Simulation summary

brownmillerite Ca$_2$FeAlO$_5$ by r2SCAN+U → largest longitudinal piezoelectric strain coefficient 3.9 pC/N, largest longitudinal piezoelectric stress coefficient 0.53 C/m², largest transverse coefficient e31,f of a clamped film 0.98 C/m², hydrostatic piezoelectric coefficient 1.9 pC/N, least principal strain coefficient in a field along the polar axis -3.9 pC/N, largest piezoelectric shear coefficient 7.6 pC/N
CrP$_3$O$_9$ (space group Cc) by r2SCAN+U → largest longitudinal piezoelectric strain coefficient 0.9 pC/N, largest longitudinal piezoelectric stress coefficient 0.10 C/m², largest transverse coefficient e31,f of a clamped film 0.10 C/m², hydrostatic piezoelectric coefficient 0.7 pC/N, largest piezoelectric shear coefficient 1.6 pC/N